When a neutral C interstitial in orthorhombic TiHfSi4 in F222 (36-atom host supercell) is calculated with r2SCAN, the mean density of states in a window of roughly ±0.4 eV centred on EF is 0.276 states/eV per atom.
We ran PBE+D3 on InGa2AlSe6 in R3 (remark: doubtful) and found that its mean density of states in a window of roughly ±0.4 eV centred on EF is 0.023 states/eV per atom.
We ran r2SCAN on rock-salt ScAs in Fm-3m and found that its mean density of states in a window of roughly ±0.4 eV centred on EF is 0.107 states/eV per atom.
We ran LDA on a neutral Si-on-W antisite defect in tetragonal tungsten silicide (27-atom host supercell) and found that its mean density of states in a window of roughly ±0.4 eV centred on EF is 0.229 states/eV per atom.